[MVS] Sc6Se2S3 (space group C2/m), point defect P(S) (site 2 of 2), site fraction 1/9: electronic DOS in a window of about ±0.4 eV centered on the Fermi energy = 0.482 states/eV per atom
[HSE06] WMo2Se2Te4 (space group P3m1), P substituting for Te (site 2 of 4), 1 in 28 (remark: doubtful): calculated width of the largest electronic gap close to E_F = 0.499 eV
[HSE06+D3] TiS2I2 (space group C2/m), point defect V(S)⁰ (site 1 of 2), 30-atom supercell: calculated width of the largest electronic gap close to E_F = 1.736 eV, calculated HOMO-LUMO gap = 1.736 eV
[vdW-DF] InAu5Ca4 (space group P4/mmm), point defect V(In)⁰, 40-atom supercell, referenced to the pure elements (remark: doubtful: it includes the strain energy of another functional's geometry): energy of formation = 0.41 eV
[OFR2] In3GaAl4P8 (space group P3m1), neutral Ga-on-In antisite (site 1 of 3), 48-atom cell, from the pure elements (remark: doubtful: it includes the strain energy of another functional's geometry): energy of formation = -0.39 eV
[HSEsol] Al2GaIn3N6(100) slab (space group C2), 5.0 Å slab: calculated bandgap energy = 1.71 eV
[PBEsol] Ni3GeSi2 (space group P2_1/m): electronic DOS in a window of about ±0.4 eV centered on the Fermi energy = 0.316 states/eV per atom
[HISS] Pd6Ba2BAs (space group R-3m), point defect P(B), site fraction 1/4: electronic DOS in a window of about ±0.4 eV centered on the Fermi energy = 0.339 states/eV per atom
[optB88-vdW] Sn6Fe4Mg (space group I-42m): magnetic moment = 0.60 μ_B/atom
[r2SCAN] CsCl-type TlLa(110) slab (space group Pm-3m), 8.3 Å slab: surface energy γ = 0.81 J/m²
[r2SCAN] Ga3AuSc4 (space group P4/mmm): E_f = -0.71 eV/atom
[HSE06] GaCuMn(11-20) slab (space group P-6m2), 4.1 Å slab: calculated bandgap energy = 0.00 eV
[HSE06] Bi2MnMgS4Br2 (space group C2/m), point defect V(Br)⁰, 30-atom supercell (remark: not the ground state; doubtful: the moment doesn't fit the electron count, so bands are partly filled on this k-mesh): calculated width of the largest electronic gap close to E_F = 1.923 eV, calculated HOMO-LUMO gap = 0.000 eV, total spin magnetic moment of the cell = 15 μB, largest atomic spin magnetic moment = 4.566 μB
[MACE-MPA-0 (machine-learned potential)] Ir3InB (space group R-3m), Tl substituting for In, 1 in 7: substitutional energy = 1.62 eV
[r2SCAN] RhLaMgSi2 (space group F222): electronic DOS in a window of about ±0.4 eV centered on the Fermi energy = 0.461 states/eV per atom, G_H = 62.98 GPa, E_Hill = 158.3 GPa, polycrystalline Poisson's ratio ν (Hill average) = 0.257, polycrystalline longitudinal elastic wave velocity v_l = 5.824 km s⁻¹, S-wave velocity of the polycrystalline material = 3.331 km s⁻¹
[WC] Al2Sc(11-20) slab (space group P6/mmm), 8.9 Å slab (remark: doubtful: it includes the strain energy of another functional's geometry): surface energy γ = 1.38 J/m²
[HSE06] Ba2Se3 (space group Cmc2_1), point defect Ca(Ba), site fraction 1/12: calculated width of the largest electronic gap close to E_F = 2.310 eV, calculated HOMO-LUMO gap = 2.310 eV
[HSE12s] Ga3Al3AgSr (space group P4mm): cell volume per atom = 20.7 Å³/atom
[MACE-MPA-0 (machine-learned potential)] BiPd2Ca2 (space group C2/c): G_H = 18.02 GPa, E_Hill = 48.12 GPa, polycrystalline Poisson's ratio ν (Hill average) = 0.335, polycrystalline longitudinal elastic wave velocity v_l = 3.232 km s⁻¹, S-wave velocity of the polycrystalline material = 1.610 km s⁻¹, Debye temperature from elastic constants = 186.5 K
[PET-OMat-S (machine-learned potential)] Sn2AlNb5 (space group I4/mcm): frequency of the lowest Γ-point optical mode (negative values denote imaginary frequencies) = 32.58 cm⁻¹
[HSE06] hcp Ag (space group P63/mmc), Sn substituting for Ag, 1 in 36 (remark: doubtful): electronic DOS in a window of about ±0.4 eV centered on the Fermi energy = 0.226 states/eV per atom
[OFR2] Sn3ZrSe8 (space group P2/m), freestanding sheet, 2 layers thick: electron affinity = 5.73 eV
[LAK] Pd2Ni3Fe3 (space group Cmmm): magnetic moment = 1.51 μ_B/atom
[HSE06] Ag2SnSe2Te (space group Cmc21): E_f = -0.28 eV/atom